With MACE-MPA-0 (machine-learned potential), we obtain for NiZnGe (P4/nmm) a formation energy per atom of -0.2 eV/atom.

With optB88-vdW+U, we obtain for SrCaMnSeO6 (I-4) (remark: not the ground state) a magnetization M of 0.3 μB/atom.

With HSE06, we obtain for yttrium indium scandium telluride (YInSc2Te2) (P4mm) (remark: doubtful: the cell and its end members may not have kept one structure) an excess enthalpy over a mechanical mixture of P4/nmm YScTe and P4/nmm InScTe of 77.51 meV/atom.

With MACE-MPA-0 (machine-learned potential), we obtain for calcium titanium antimonide (CaTiSb2) (R3m) a lowest zone-centre optic mode frequency (negative when imaginary) of 92.08 cm^-1.

Calculations on magnesium zirconium titanium nitride (Mg2ZrTiN4) (P2/m) with HSE06 yield a lattice parameter a of 5.355 Å, a b lattice parameter of 3.110 Å, a c of 5.374 Å, a ρ of 4.797 g/cm3, an avg. NN distance r_NN of 2.148 Å and a β angle of the conventional unit cell of 109.5 degrees.

Calculations on Mg4Mn4Sn2SiGe (Imm2) with PBEsol yield an average volume per atom of 17 Å³ per atom.

Calculations on VNb2Mn3 (P4/mmm) with PBEsol yield a density of states within about 0.2 eV of the Fermi energy of 0.384 states/eV per atom, a Voigt–Reuss–Hill shear modulus of 99.27 GPa, a VRH Young's modulus of 262.3 GPa, a C11 of 468.1 GPa, a C12 of 127.7 GPa and a C13 of 134.8 GPa.

With rMS-RPBEl, we obtain for the Pt-Ni-Al compound PtNi2Al (I-4m2) a density of states within about 0.2 eV of the Fermi energy of 0.951 states/eV per atom, an average electron speed at the Fermi level of 2.615 10⁵ m/s, an electron spin polarization in an energy window around E_F of -66.06 % and a max. atomic spin moment m_s of 0.555 μB.

Calculations on hexagonal Y2O3 (P-3m1) (strained +1.8% in shear between [0001] and [11-20]) with PBEsol yield a lowest zone-centre optic mode frequency (negative when imaginary) of 139.3 cm^-1, an ε_∞ (isotropic average) of 4.502 and a direction-averaged n(0) of 2.122. When unstrained Y2O3 (Ia-3) is measured, the electronic permittivity is 3.72 (square of refractive index) and the refractive index is 1.915 (at 589 nm, 6-coordinate polymorph).

With Stillinger-Weber (force field), we obtain for CdZn3S3Se (P3m1) a Voigt–Reuss–Hill shear modulus of 36.05 GPa, a VRH Young's modulus of 93.89 GPa, a C11 of 126.7 GPa, a C12 of 54.30 GPa, a C13 of 52.78 GPa and a C33 of 139.8 GPa.

Calculations on In2AlNSb2 (P3m1) (at 6 GPa) with HSE06 yield a calculated band gap of 0.0 eV.

Calculations on hafnium zirconium molybdenum nitride (Hf3ZrMo2N6) (P-6m2) with rVV10 yield a formation energy per atom of -1.2 eV/atom.